With RPBE, we obtain for a 3-atom Al cluster on bare RuAl(110) (lowest form found, unreacted with the surface) (remark: the same calculation in r2SCAN+rVV10 missed its lab check) an island binding energy per atom with respect to well-separated adatoms (> 0 if bound) of 0.03 eV, an adatom detachment energy (one atom, final state an isolated adatom) of 0.03 eV, an energy per atom relative to the bulk metal of -0.64 eV and a cluster binding energy per atom with respect to atoms in vacuum (> 0 if bound) of 3.80 eV. With RPBE, we obtain for a cluster of 5 manganese atoms on the ruthenium (0001) surface with a quarter monolayer of oxygen ordered (2×2) in hcp hollow sites (lowest form found, unreacted with the surface) (remark: the same calculation in r2SCAN+rVV10 missed its lab check; a larger cell may hold a lower, longer shape; rests on an intact structure that is metastable against reacting with the surface; a cluster reacted with the surface in this method) an island binding energy per atom with respect to well-separated adatoms (> 0 if bound) of 0.29 eV, an adatom detachment energy (one atom, final state an isolated adatom) of 0.22 eV, a cluster binding energy per atom with respect to atoms in vacuum (> 0 if bound) of 2.82 eV and an energy cost of dividing into two surface-bound clusters with 3 and 2 atoms of 0.27 eV. With r2SCAN+rVV10, we obtain for Mg4 supported on trimethylsilylated α-cristobalite SiO2(101) with OSiMe3 and OH surface densities of 2.4 and 2.4 nm⁻², respectively (lowest form found, unreacted with the surface) (remark: this method missed its lab check; an atom lies within the surface; includes the cost of raising sunken adatoms to the surface) an island binding energy per atom with respect to well-separated adatoms (> 0 if bound) of 0.35 eV. With HSE06+D3(BJ)//r2SCAN+rVV10, we obtain for Sn_4/CH3–Si(111) (one CH3 on each top-layer Si atom) (lowest form found, unreacted with the surface) (remark: the same calculation in r2SCAN+rVV10 missed its lab check) an island binding energy per atom with respect to well-separated adatoms (> 0 if bound) of 1.95 eV, a cluster binding energy per atom with respect to atoms in vacuum (> 0 if bound) of 2.44 eV and an energy cost of dividing into two surface-bound clusters with 2 and 2 atoms of 3.85 eV.